With DFT (PBEsol), we obtain for the (010) surface plane of Sn5Se5S (C2/m, #12) (8.7 Å film) a WF of 4.72 eV.
Calculations on the (11-20) surface plane of TiIrGe (P-6m2, #187) (10.6 Å film) with DFT (PBEsol) yield a WF of 4.61 eV.